Calculated properties

| crystal | space group | system | functional | remark | result |
|---|---|---|---|---|---|
| In6MoO12 | R-3 | Nb on Mo's site, in the growth that favours it most | r2SCAN with HSE06 band edges | - | midgap formation energy 0.77 eV |
| intermetallic Sr<sub>2</sub>Rh<sub>3</sub>PtBi<sub>4</sub> | No. 115 | - | r2SCAN+rVV10 | - | V<sub>zz</sub>(Pt) 7.13 ×10²¹ V/m²; EFG asymmetry parameter η at the Pt site 0.00 |
| α-V<sub>2</sub>O<sub>5</sub> | - | vanadium self-interstitial, at the chemical potential limit most favorable to the defect | r2SCAN+rVV10 with HSE06 band edges | - | midgap formation energy -0.16 eV |
| Ba<sub>5</sub>Bi<sub>2</sub>O<sub>10</sub> (barium bismuth oxide) | No. 9 | mobile holes (h⁺) | HSE06+SOC | The holes are so heavy that they may hop rather than move in bands, which the calculation assumes | Seebeck coefficient α for a doping density of 1e+18/cm³ at 900 K 874 μV K⁻¹; Seebeck coefficient α for a doping density of 1e+19/cm³ at 900 K 675 μV K⁻¹; Seebeck coefficient α for a doping density of 1e+20/cm³ at 900 K 477 μV K⁻¹; Seebeck coefficient α for a doping density of 1e+21/cm³ at 900 K 276 μV K⁻¹ |
| amorphous SnO2 | - | Mn on Sn's site | hybrid DFT (HSE06) | this method missed its lab check; a learned potential made the glass | spread (1σ) across sites of the vertical defect level above E<sub>v</sub> for charge -1 to 0 0.36 eV; spread (1σ) across sites of the vertical defect level above E<sub>v</sub> for charge -2 to -1 0.57 eV |
| Tl<sub>2</sub>CrNp<sub>2</sub>S<sub>6</sub> (thallium chromium neptunium sulfide) | No. 12 | - | r2SCAN+rVV10 | - | computed min. direct gap 0.46 eV |
| InP/Al<sub>0.9375</sub>Ga<sub>0.0625</sub>P<sub>0.5</sub>Sb<sub>0.5</sub> heterojunction, pseudomorphic on InP(001) | - | - | HSE06+SOC | the electron barrier from the first layer into the second and hole barrier from the first layer into the second missed their lab checks | CBO (Al<sub>0.9375</sub>Ga<sub>0.0625</sub>P<sub>0.5</sub>Sb<sub>0.5</sub> − InP) 0.435 eV |
| Ag<sub>7</sub>CoF<sub>12</sub> (silver cobalt fluoride) | No. 2 | - | r2SCAN+U shifted to the HSE06 gap | - | RI at 589 nm 1.16 |